Computed values

r²SCAN predicts that monoclinic Al$_2$CaSiO$_6$ (No. 9) (remark: signs depend on the cell's orientation) has an ionic part of the EO coefficient r$_{11}$ of -1.14 pm/V, an ionic part of the EO coefficient r$_{13}$ of -0.29 pm/V, an ionic part of the EO coefficient r$_{51}$ of -0.17 pm/V, an ionic part of the EO coefficient r$_{62}$ of 0.24 pm/V, an ionic part of the EO coefficient r$_{23}$ of 0.17 pm/V and an ionic part of the EO coefficient r$_{31}$ of -0.25 pm/V. r²SCAN gives ZnGa2GeN4 (I-42m) (remark: signs depend on the cell's orientation) an ionic part of the EO coefficient r$_{63}$ of -0.55 pm/V and an ionic part of the EO coefficient r$_{41}$ of -0.55 pm/V.